Relaxed structures from a DFT study of randomly placed Pd atoms on Ru sites in RuAl (Pm-3m); 2.8 per 100 lattice sites, or 6% of the Ru sites

They can include metastable forms, forms that only their symmetry keeps from distorting, and reference structures, such as a clean host or a free molecule. Many lattices were held, and may come from another functional. Learned potentials proposed many of the starting structures, and made any amorphous part.

A periodic cell (106 Al, 6 Pd and 100 Ru atoms), relaxed in PBEsol with the lattice free:
212
Lattice="-0.0043 -11.9136 5.9592 2.9753 -5.9595 -11.9255 14.8952 2.9855 2.9831" pbc="T T T"
Al 4.499 -7.412 -10.46
Pd 2.974 -8.937 -8.962
Ru 2.97 -5.969 -8.96
Pd 8.942 -5.949 -8.961
Ru 5.925 -8.936 -8.917
Ru 5.976 -5.951 -8.946
Ru 11.894 -5.958 -8.943
Al 4.421 -13.421 -7.497
Al 4.437 -10.46 -7.483
Al 7.496 -10.421 -7.517
Al 10.404 -10.419 -7.453
Al 4.464 -7.384 -7.455
Al 7.44 -7.445 -7.459
Al 13.399 -7.445 -7.454
Al 4.468 -4.485 -7.452
Al 16.343 -4.431 -7.481
Al 10.44 -7.478 -7.426
Al 13.404 -4.469 -7.447
Al 7.411 -4.449 -7.421
Al 10.465 -4.448 -7.423
Ru 2.969 -14.896 -5.967
Ru 5.933 -14.845 -5.968
Ru 2.994 -11.919 -5.963
Pd 5.963 -11.905 -5.952
Ru 8.908 -11.915 -5.965
Ru 11.902 -11.911 -5.964
Pd 5.947 -8.96 -5.955
Ru 3.008 -8.937 -5.987
Ru 8.905 -8.937 -5.962
Ru 11.916 -8.945 -5.952
Ru 14.885 -8.934 -5.963
Ru 8.935 -5.951 -5.983
Ru 11.911 -5.968 -5.969
Ru 14.911 -5.959 -5.965
Ru 2.954 -5.95 -5.956
Ru 2.968 -2.989 -5.97
Ru 8.946 -2.984 -5.968
Ru 5.959 -5.971 -5.947
Ru 5.945 -2.976 -5.949
Ru 11.926 -2.965 -5.949
Ru 14.889 -2.974 -5.946
Al 4.467 -16.38 -4.477
Al 7.412 -16.346 -4.51
Al 10.413 -13.404 -4.473
Al 13.4 -13.388 -4.476
Al 10.408 -10.426 -4.475
Al 13.402 -10.424 -4.471
Al 16.381 -10.413 -4.473
Al 10.417 -7.441 -4.481
Al 13.414 -7.439 -4.471
Al 4.462 -4.468 -4.467
Al 7.449 -4.465 -4.472
Al 10.434 -4.467 -4.475
Al 13.387 -4.498 -4.498
Al 16.385 -4.462 -4.469
Al 10.425 -1.484 -4.464
Al 16.399 -1.471 -4.499
Al 13.379 -1.449 -4.491
Al 4.429 -13.423 -4.438
Al 7.478 -13.437 -4.433
Al 4.406 -10.431 -4.418
Al 7.501 -10.429 -4.413
Al 16.358 -7.466 -4.438
Al 4.427 -7.416 -4.444
Al 7.479 -7.412 -4.446
Al 1.511 -4.436 -4.439
Ru 2.969 -14.897 -2.981
Ru 5.949 -14.896 -2.981
Ru 8.941 -14.923 -2.969
Ru 11.914 -14.886 -2.985
Ru 14.876 -14.874 -2.995
Ru 2.956 -11.927 -2.965
Ru 5.954 -11.916 -3
Ru 8.944 -11.926 -2.967
Ru 11.909 -11.912 -2.984
Ru 14.889 -11.907 -2.984
Ru 2.971 -8.939 -2.959
Ru 5.954 -8.929 -3.01
Ru 8.946 -8.925 -2.969
Ru 11.914 -8.932 -2.986
Ru 14.885 -8.941 -2.971
Ru 11.919 -5.957 -2.984
Ru 2.965 -5.945 -2.964
Ru 5.957 -5.948 -2.981
Ru 8.947 -5.943 -2.973
Ru 14.9 -5.934 -2.978
Ru 2.986 -2.968 -2.964
Ru 5.958 -2.957 -2.981
Ru 8.941 -2.976 -2.98
Ru 11.937 -2.974 -2.983
Pd 14.883 -2.966 -2.968
Al 4.469 -13.404 -1.489
Al 7.436 -13.41 -1.49
Al 10.426 -13.411 -1.49
Al 13.4 -13.398 -1.488
Al 16.372 -13.403 -1.491
Al 1.476 -10.43 -1.489
Al 4.475 -10.432 -1.496
Al 7.437 -10.428 -1.5
Al 10.422 -10.419 -1.498
Al 13.398 -10.42 -1.494
Al 16.382 -10.419 -1.493
Al 1.471 -7.439 -1.498
Al 4.476 -7.446 -1.503
Al 7.439 -7.439 -1.503
Al 10.434 -7.435 -1.496
Al 13.407 -7.438 -1.496
Al 16.389 -7.437 -1.5
Al 1.473 -4.467 -1.485
Al 4.472 -4.46 -1.488
Al 7.444 -4.459 -1.496
Al 10.443 -4.465 -1.497
Al 13.376 -4.494 -1.464
Al 16.414 -4.492 -1.469
Al 1.489 -1.484 -1.481
Al 4.448 -1.506 -1.452
Al 7.472 -1.513 -1.461
Al 10.429 -1.484 -1.497
Al 13.37 -1.448 -1.457
Ru 2.97 -11.915 -0.003
Ru 5.954 -11.918 0.016
Ru 8.934 -11.915 -0.006
Ru 11.9 -11.9 -0.012
Ru 14.886 -11.906 -0.005
Ru 2.964 -8.926 -0.018
Ru 5.955 -8.934 -0.012
Ru 8.943 -8.922 -0.018
Ru 11.913 -8.933 0
Ru 14.889 -8.933 -0.002
Ru 2.991 -5.966 -0.011
Ru 5.956 -5.954 -0.001
Ru 8.932 -5.952 -0.009
Ru 11.907 -5.965 0.013
Ru 14.892 -5.956 0.001
Ru 2.96 -2.992 0.004
Ru 5.958 -2.979 0.002
Ru 8.956 -2.995 -0.004
Ru 11.912 -2.971 0.007
Ru 14.889 -2.97 -0.019
Ru 2.985 0.02 -0.013
Ru 5.96 0.004 0
Ru 8.942 0.003 -0.004
Ru 11.902 0.017 0.014
Ru 14.891 0.012 0.011
Al 1.485 -13.409 1.491
Al 4.434 -13.425 1.464
Al 7.47 -13.43 1.462
Al 1.487 -10.429 1.487
Al 4.438 -10.397 1.454
Al 7.474 -10.398 1.452
Al 10.414 -10.422 1.491
Al 13.401 -10.427 1.494
Al 16.367 -10.431 1.497
Al 4.47 -7.452 1.492
Al 7.447 -7.452 1.482
Al 1.483 -7.44 1.491
Al 10.418 -7.446 1.495
Al 13.406 -7.446 1.493
Al 1.516 -4.508 1.472
Al 4.461 -4.463 1.505
Al 7.444 -4.461 1.492
Al 10.421 -4.474 1.493
Al 13.407 -4.463 1.483
Al 4.433 -1.51 1.464
Al 7.477 -1.51 1.455
Al 10.417 -1.482 1.495
Al 13.405 -1.479 1.495
Al 10.417 1.496 1.498
Al 13.406 1.496 1.502
Ru 2.99 -11.911 2.978
Pd 5.954 -11.91 2.981
Ru 8.912 -11.909 2.977
Ru 11.905 -11.906 2.978
Ru 14.885 -11.927 2.988
Ru 5.968 -8.962 2.96
Ru 2.973 -8.935 2.971
Ru 8.934 -8.93 2.98
Ru 11.912 -8.932 2.979
Ru 14.888 -8.933 2.982
Ru 2.98 -5.963 3.003
Ru 5.97 -5.965 2.963
Ru 8.93 -5.955 2.981
Ru 11.914 -5.952 2.978
Ru 14.889 -5.956 2.984
Ru 8.934 -2.978 2.982
Ru 11.9 -2.987 2.968
Ru 14.888 -2.977 2.978
Ru 5.961 -2.948 2.967
Ru 11.908 0.005 2.979
Ru 14.889 0.01 3.004
Al 4.504 -7.474 4.431
Al 13.368 -1.511 4.437
Al 1.487 -10.415 4.465
Al 4.441 -10.384 4.496
Al 7.47 -10.396 4.501
Al 10.418 -10.421 4.465
Al 13.402 -10.426 4.472
Al 7.435 -7.444 4.468
Al 10.428 -7.435 4.466
Al 13.399 -7.45 4.468
Al 10.419 -4.465 4.474
Al 13.397 -4.458 4.465
Ru 14.879 -5.96 5.947
Ru 14.875 -2.962 5.944
Ru 5.958 -8.93 5.959
Ru 8.953 -8.908 5.958
Ru 11.913 -8.933 5.964
Ru 14.893 -8.927 5.961
Ru 11.913 -5.95 5.959
Al 7.476 -10.393 7.415
Al 13.402 -7.44 7.449
Ru 14.889 -8.922 8.939

A periodic cell (106 Al, 6 Pd and 100 Ru atoms), relaxed in PBEsol with the lattice free:
212
Lattice="-2.9801 5.9644 -11.9212 2.979 -11.9273 -5.9596 -14.8955 -2.9815 -0.0009" pbc="T T T"
Al -13.4 -7.453 -16.396
Al -4.501 -7.489 -16.352
Al -10.458 -7.429 -16.423
Al -7.42 -7.427 -16.419
Al -7.451 -4.467 -16.403
Al -4.497 -4.439 -16.37
Al -1.457 -4.439 -16.37
Ru -11.896 -8.95 -14.903
Pd -8.939 -8.947 -14.904
Ru -14.886 -5.952 -14.892
Ru -11.917 -5.96 -14.902
Ru -8.95 -5.968 -14.916
Ru -5.97 -5.951 -14.914
Ru 0.015 -5.954 -14.915
Ru -2.968 -5.95 -14.939
Ru -14.897 -2.986 -14.9
Ru -11.916 -2.981 -14.903
Ru -8.939 -2.984 -14.903
Ru -5.969 -2.973 -14.893
Ru -2.98 -2.978 -14.898
Al -4.465 -7.402 -13.477
Al -10.457 -10.466 -13.383
Al -13.402 -10.437 -13.41
Al -13.399 -7.466 -13.419
Al -10.443 -7.436 -13.391
Al -7.452 -7.394 -13.416
Al -1.468 -7.419 -13.449
Al -13.407 -4.465 -13.405
Al -10.423 -4.472 -13.409
Al -7.455 -4.478 -13.406
Al -4.469 -4.487 -13.421
Al -1.488 -4.482 -13.418
Al -16.388 -1.5 -13.412
Al -13.411 -1.496 -13.411
Al -10.423 -1.498 -13.41
Al -7.449 -1.496 -13.405
Al -4.471 -1.494 -13.407
Al -1.492 -1.492 -13.403
Al -7.446 1.5 -13.407
Al -4.469 1.499 -13.412
Ru -11.912 -8.941 -11.919
Ru -8.909 -8.947 -11.947
Pd -5.941 -8.945 -11.921
Pd -2.996 -8.944 -11.922
Ru -0.032 -8.933 -11.912
Ru -14.893 -5.968 -11.927
Ru -11.926 -5.971 -11.93
Ru -8.943 -5.959 -11.92
Ru -5.944 -5.984 -11.921
Ru -2.976 -5.984 -11.924
Ru 0.005 -5.961 -11.923
Ru -14.9 -2.982 -11.904
Ru -11.918 -2.982 -11.925
Ru -8.94 -2.979 -11.904
Ru -5.955 -2.987 -11.926
Ru -2.988 -2.999 -11.933
Ru -14.907 -0.006 -11.939
Ru -11.919 0.017 -11.945
Ru -8.929 -0.007 -11.935
Ru -5.949 0.01 -11.932
Ru -2.982 -0.004 -11.921
Ru -14.903 2.983 -11.924
Ru -11.921 2.979 -11.903
Ru -8.938 2.98 -11.913
Ru -5.956 2.996 -11.914
Ru -2.984 2.989 -11.932
Al -10.459 -4.491 -10.451
Al -7.426 -4.498 -10.457
Al -13.384 -1.465 -10.459
Al -10.463 -1.466 -10.46
Al -7.416 -1.469 -10.461
Al -1.515 -1.528 -10.462
Al -13.442 1.463 -10.46
Al -10.397 1.46 -10.452
Al -1.514 1.516 -10.457
Al -7.471 -10.458 -10.397
Al -4.469 -10.489 -10.374
Al -13.413 -10.428 -10.435
Al -10.421 -10.42 -10.436
Al -13.408 -7.45 -10.43
Al -10.416 -7.453 -10.435
Al -7.48 -7.419 -10.403
Al -4.468 -7.394 -10.38
Al -1.465 -7.413 -10.398
Al -13.382 -4.491 -10.449
Al -4.469 -4.478 -10.427
Al -1.49 -4.473 -10.432
Al -4.466 -1.5 -10.435
Al -16.382 1.489 -10.432
Al -7.449 1.492 -10.417
Al -4.466 1.496 -10.423
Al -4.445 4.443 -10.398
Ru -11.907 -11.913 -8.953
Ru -5.959 -8.942 -8.964
Ru -2.985 -8.934 -8.973
Ru -11.93 0.012 -8.953
Ru -8.941 -0.036 -8.954
Ru -5.942 -0.014 -8.954
Ru -2.947 -0.012 -8.951
Ru -8.95 -11.939 -8.928
Ru -5.969 -11.942 -8.925
Ru -11.921 -8.942 -8.94
Ru -8.94 -8.939 -8.942
Ru 0.006 -8.937 -8.941
Ru -11.916 -5.963 -8.941
Ru -14.899 -5.947 -8.941
Ru -8.947 -5.932 -8.928
Ru -5.969 -5.949 -8.926
Ru -2.969 -5.948 -8.925
Ru 0.013 -5.948 -8.927
Pd -14.892 -2.983 -8.94
Ru -11.92 -2.973 -8.938
Pd -8.944 -2.978 -8.937
Ru -5.978 -2.981 -8.939
Ru -2.984 -2.984 -8.939
Ru -14.901 -0.018 -8.942
Ru -8.975 2.97 -8.903
Ru -5.961 2.979 -8.914
Ru -2.97 2.975 -8.931
Al -10.43 -10.424 -7.458
Al -7.447 -10.428 -7.46
Al -4.467 -10.431 -7.46
Al -1.511 -10.401 -7.484
Al 1.519 -10.409 -7.477
Al -10.425 -7.451 -7.455
Al -7.452 -7.452 -7.457
Al -4.47 -7.457 -7.462
Al -1.486 -7.459 -7.454
Al -4.467 -1.486 -7.451
Al -10.427 1.423 -7.453
Al -7.449 1.43 -7.509
Al -4.438 1.458 -7.483
Al -10.44 -13.426 -7.448
Al 1.489 -7.457 -7.448
Al -13.406 -7.445 -7.447
Al -13.376 -4.496 -7.427
Al -10.461 -4.488 -7.42
Al -7.429 -4.487 -7.413
Al -4.476 -4.466 -7.448
Al -1.486 -4.462 -7.444
Al -13.383 -1.461 -7.425
Al -10.46 -1.458 -7.424
Al -7.417 -1.455 -7.421
Al -1.516 -1.521 -7.422
Al -1.52 1.514 -7.416
Ru -11.911 -11.921 -5.962
Ru -8.946 -11.913 -5.976
Ru -5.959 -11.924 -5.965
Ru -2.952 -11.917 -5.971
Pd 0.001 -11.926 -5.959
Ru 2.962 -11.928 -5.96
Ru 0.003 -8.959 -5.96
Ru -11.916 -8.943 -5.96
Ru -8.938 -8.943 -5.963
Ru -5.961 -8.939 -5.966
Ru -2.981 -8.941 -5.966
Ru -8.94 -5.966 -5.956
Ru -5.95 -5.972 -5.951
Ru -2.981 -5.964 -5.961
Ru -0.001 -5.968 -5.961
Ru -14.896 -2.985 -5.979
Ru -11.92 -2.982 -5.957
Ru -8.938 -2.971 -5.976
Ru -5.953 -2.977 -5.954
Ru 0.001 -2.985 -5.954
Ru -5.947 0.032 -5.951
Ru -2.98 -0.004 -5.957
Ru -11.914 -5.982 -5.937
Ru -2.99 -2.993 -5.947
Ru -14.911 -0.006 -5.946
Ru -11.925 0.015 -5.939
Ru -8.93 0.016 -5.948
Al -10.426 -10.432 -4.47
Al -7.447 -10.433 -4.477
Al -13.408 -7.47 -4.468
Al -10.422 -7.462 -4.462
Al -7.446 -7.46 -4.469
Al -4.47 -7.463 -4.468
Al -1.49 -7.462 -4.475
Al 1.489 -7.458 -4.47
Al -13.408 -4.467 -4.476
Al -10.419 -4.464 -4.473
Al -7.455 -4.469 -4.48
Al -4.473 -4.477 -4.465
Al -1.489 -4.479 -4.472
Al -13.413 -1.496 -4.477
Al -10.425 -1.491 -4.473
Al -7.447 -1.487 -4.472
Al -4.467 -1.485 -4.463
Al -1.489 -1.489 -4.471
Al -1.501 1.485 -4.469
Al -4.437 1.462 -4.43
Ru -11.916 -5.962 -2.984
Ru -8.936 -5.963 -2.978
Ru -5.96 -5.965 -2.979
Ru -2.978 -5.968 -2.978
Ru -0.005 -5.97 -2.979
Ru -14.896 -2.982 -2.986
Ru -11.918 -2.978 -2.983
Ru -8.935 -2.98 -2.98
Ru -5.967 -2.994 -2.987
Ru -2.977 -2.987 -2.982
Ru 0.011 -2.994 -2.991
Ru -5.952 -0.015 -2.965
Ru -2.969 -0.01 -2.949
Al -13.412 -4.466 -1.495
Al -10.431 -4.461 -1.493
Al -7.445 -4.463 -1.488
Al -10.428 -1.501 -1.479
Al -7.446 -1.498 -1.477
Al -4.489 -1.529 -1.505
Al -1.463 -1.519 -1.516

A periodic cell (106 Al, 6 Pd and 100 Ru atoms), relaxed in PBEsol with the lattice free:
212
Lattice="-0.0004 -5.956 11.9102 -8.9424 8.9432 5.96 -11.9267 -8.9449 -2.9826" pbc="T T T"
Al -13.425 -7.458 -1.487
Al -10.451 -7.488 -1.467
Ru -11.928 -8.944 -0.004
Ru -14.912 -5.959 -0.004
Ru -11.929 -5.965 -0.002
Ru -8.946 -5.959 -0.027
Ru -8.943 -2.979 -0.004
Ru -5.948 -2.969 0.011
Ru -0.007 -0.002 0.004
Al -13.425 -7.459 1.49
Al -10.428 -7.456 1.48
Al -16.401 -4.462 1.482
Al -13.425 -4.467 1.485
Al -10.427 -4.464 1.477
Al -7.457 -4.468 1.473
Al -4.462 -4.469 1.488
Al -13.423 -1.49 1.497
Al -10.435 -1.492 1.492
Al -7.455 -1.491 1.485
Al -4.464 -1.486 1.501
Al -1.498 -1.491 1.497
Al -4.466 1.494 1.49
Ru -5.965 -5.962 2.95
Ru -11.925 -5.941 2.95
Ru -11.925 -8.939 2.968
Ru -8.944 -8.942 2.991
Ru -14.921 -5.971 2.961
Ru -8.935 -5.968 2.954
Ru -17.888 -2.982 2.98
Ru -14.901 -2.993 2.986
Ru -11.922 -2.985 2.992
Ru -8.942 -2.978 2.97
Ru -5.966 -2.981 2.973
Ru -2.984 -2.981 2.998
Ru -17.887 0.021 2.955
Ru -14.912 0.007 2.972
Ru -11.921 0 2.978
Ru -8.936 0.012 2.968
Ru -5.975 0.014 2.966
Ru -2.985 0.003 2.982
Ru -8.95 2.982 2.977
Ru -5.962 2.987 2.979
Al -10.469 -10.461 4.439
Al -13.391 -7.419 4.432
Al -10.462 -7.419 4.432
Al -7.435 -7.421 4.438
Al -13.444 -4.507 4.445
Al -10.397 -4.502 4.44
Al -4.501 -4.498 4.438
Al -13.438 -1.469 4.441
Al -10.401 -1.468 4.441
Al -4.503 -1.462 4.445
Al -1.477 -1.459 4.444
Al -13.361 -10.426 4.464
Al -16.395 -4.475 4.471
Al -7.462 -4.479 4.464
Al -19.372 -1.488 4.461
Al -16.396 -1.49 4.465
Al -7.457 -1.494 4.468
Al -16.373 1.458 4.496
Al -13.41 1.48 4.476
Al -10.436 1.489 4.468
Al -7.453 1.498 4.467
Al -4.477 1.486 4.469
Al -13.407 4.473 4.476
Al -10.442 4.468 4.469
Al -7.455 4.484 4.463
Ru -5.96 -2.99 5.944
Ru -0.033 -2.988 5.926
Ru -5.972 3 5.948
Ru -11.93 -11.92 5.951
Pd -14.904 -8.939 5.951
Ru -11.925 -8.913 5.951
Pd -8.952 -8.948 5.952
Ru -14.912 -5.983 5.953
Ru -8.942 -5.989 5.953
Ru -5.962 -5.96 5.955
Ru -11.922 -5.939 5.951
Ru -17.885 -2.981 5.957
Ru -14.888 -2.984 5.955
Pd -11.916 -2.982 5.954
Ru -8.958 -2.986 5.955
Pd -2.988 -2.98 5.953
Ru -17.888 -0.007 5.955
Ru -14.896 -0.016 5.965
Ru -11.917 -0.02 5.955
Ru -8.941 0.002 5.953
Ru -5.967 0.004 5.952
Ru -2.986 -0.018 5.981
Ru -14.901 2.981 5.958
Ru -11.919 2.977 5.958
Ru -8.943 2.986 5.959
Ru -11.92 5.961 5.964
Ru -8.954 5.95 5.97
Al -10.496 -10.43 7.438
Al -4.471 -7.443 7.441
Al -16.399 -4.473 7.447
Al -7.458 -4.477 7.441
Al -19.374 -1.492 7.449
Al -16.4 -1.494 7.449
Al -7.452 -1.491 7.442
Al -4.53 -1.49 7.443
Al -16.402 1.481 7.431
Al -13.41 1.482 7.439
Al -10.431 1.483 7.443
Al -7.441 1.49 7.441
Al -4.501 1.517 7.418
Al -13.382 -10.46 7.457
Al -16.427 -7.42 7.474
Al -13.385 -7.415 7.467
Al -10.463 -7.421 7.473
Al -7.427 -7.43 7.47
Al -13.441 -4.505 7.46
Al -10.398 -4.502 7.466
Al -4.497 -4.491 7.471
Al -1.465 -4.493 7.474
Al -13.43 -1.465 7.468
Al -10.398 -1.463 7.471
Al -10.44 4.468 7.458
Al -7.447 4.478 7.452
Pd -8.944 -11.918 8.93
Ru -8.943 -8.964 8.906
Ru -14.901 -8.947 8.898
Ru -11.929 -8.94 8.934
Ru -5.955 -8.939 8.933
Ru -14.916 -5.966 8.945
Ru -8.934 -5.972 8.946
Ru -2.98 -5.956 8.934
Ru -17.891 -2.98 8.937
Ru -14.89 -2.977 8.916
Ru -11.924 -2.982 8.915
Ru -8.942 -2.981 8.937
Ru -5.966 -2.983 8.933
Ru -2.983 -2.952 8.906
Ru -14.913 0.009 8.942
Ru -11.92 0.003 8.933
Ru -8.926 0.013 8.946
Ru -5.952 0.011 8.944
Ru -11.926 2.977 8.932
Ru -8.933 2.971 8.924
Ru -5.963 2.985 8.938
Ru -8.939 5.966 8.936
Ru -11.918 -11.931 8.961
Ru -17.896 -5.95 8.964
Ru -5.959 -5.959 8.956
Ru -11.923 -5.938 8.953
Al -13.421 -10.424 10.419
Al -10.462 -10.394 10.446
Al -7.426 -10.397 10.444
Al -16.376 -7.483 10.391
Al -13.419 -7.455 10.415
Al -10.435 -7.458 10.419
Al -7.455 -7.463 10.422
Al -4.461 -7.448 10.422
Al -13.42 -4.46 10.426
Al -10.43 -4.462 10.425
Al -7.456 -4.467 10.425
Al -4.459 -4.455 10.418
Al -1.49 -4.463 10.414
Al -19.412 -4.432 10.404
Al -16.376 -4.43 10.404
Al -16.377 -1.521 10.402
Al -13.413 -1.485 10.42
Al -10.442 -1.489 10.413
Al -7.447 -1.489 10.421
Al -4.494 -1.519 10.443
Al -13.414 1.5 10.424
Al -10.438 1.497 10.426
Al -7.445 1.5 10.439
Al -10.413 4.439 10.39
Al -7.449 4.473 10.427
Ru -14.909 -8.938 11.906
Ru -11.937 -8.927 11.922
Pd -17.889 -5.952 11.912
Ru -14.917 -5.968 11.901
Ru -11.926 -5.958 11.909
Ru -8.949 -5.957 11.913
Ru -5.959 -5.956 11.909
Ru -2.983 -5.958 11.914
Ru -17.888 -2.974 11.943
Ru -14.901 -2.974 11.912
Ru -11.924 -2.973 11.909
Ru -8.943 -2.971 11.913
Ru -5.969 -2.984 11.921
Ru -2.977 -2.975 11.909
Ru -14.917 0.014 11.901
Ru -11.929 0.007 11.911
Ru -8.959 -0.01 11.902
Ru -5.963 -0.001 11.912
Ru -11.926 3.003 11.913
Ru -8.945 2.985 11.913
Al -16.372 -7.471 13.426
Al -19.434 -4.466 13.398
Al -16.345 -4.458 13.394
Al -13.418 -4.467 13.395
Al -10.442 -4.463 13.396
Al -7.457 -4.458 13.395
Al -16.341 -1.488 13.399
Al -13.418 -1.483 13.397
Al -10.445 -1.485 13.401
Al -7.453 -1.479 13.405
Al -4.468 -1.48 13.395
Al -10.441 1.496 13.397
Al -7.481 1.464 13.373
Ru -14.901 -2.977 14.91
Ru -11.93 -2.977 14.887
Ru -11.924 0.006 14.893
Ru -8.95 0.003 14.891
Ru -5.964 0.028 14.891
Ru -8.926 2.963 14.892
Al -10.436 1.496 16.382
Al -7.477 1.47 16.415
